Crystal & System & Method & Remark & Infrared intensity (per cell, field normal to the surface) [km/mol] \\
\hline
otherwise H-passivated Si(001)-(2×1) surface & band of the antisymmetric deformation of SiH3 bonded to Ge (2 modes per cell) at the reacting site after the step SiH3Cl(g) → SiH3* + Cl* (at the two atoms of one dimer (bare Ge and bare Ge)), A$_{cell}$ = 2.4 nm² & rev-vdW-DF2 & not checked against measurements; the product may have lower forms & 2.4 \\
NH$_{2}$/NH-terminated β-Si$_{3}$N$_{4}$(0001) (6.0 NH$_{2}$ nm⁻², 6.0 NH nm⁻²) & band of the C-H stretch of CH3 bonded to N (mixed with the antisymmetric C-H stretch of CH3 bonded to N; the 2nd highest in wavenumber of 3 such; 3 modes per cell) at the reacting site after the step N-H* + Hf(NMe2)4 → N-Hf(NMe2)3* + HNMe2, A$_{cell}$ = 1.5 nm² & r2SCAN+rVV10 & not checked against measurements; the product may have lower forms & 180 \\